Calculated properties

Q: What does a fit to the RPA's screening (on r2SCAN's bands) give for SrIn$_2$P$_2$ in P6$_3$/mmc, no. 194?
A: The range-separation parameter μ is 1.20 Å⁻¹.

Task: estimate the a fit to the RPA's screening (on r2SCAN's bands) result for ZnSnSbP in Cc.
Answer: range-separation parameter μ 1.17 Å⁻¹

Q: What does a fit to the RPA's screening (on r2SCAN's bands) give for rubidium pyroselenite in P1, no. 1?
A: The range-separation parameter μ is 1.28 Å⁻¹.

Q: What does a fit to the RPA's screening (on r2SCAN's bands) give for BeZnGe$_2$As$_4$ in I$\bar{4}$, no. 82?
A: The range-separation parameter μ is 1.21 Å⁻¹.

Q: What does a fit to the RPA's screening (on r2SCAN's bands) give for monocalcium aluminate in P2$_1$/m, no. 11?
A: The range-separation parameter μ is 1.48 Å⁻¹.

Task: estimate the a fit to the RPA's screening (on r2SCAN's bands) result for KPrSiS$_4$ in P2$_1$, no. 4.
Answer: range-separation parameter μ 1.23 Å⁻¹

Q: What does a fit to the RPA's screening (on r2SCAN's bands) give for Ca4CdO5 in C2/m?
A: The range-separation parameter μ is 1.44 Å⁻¹.

Task: estimate the a fit to the RPA's screening (on r2SCAN's bands) result for KScSiO4 in Pnma.
Answer: range-separation parameter μ 1.41 Å⁻¹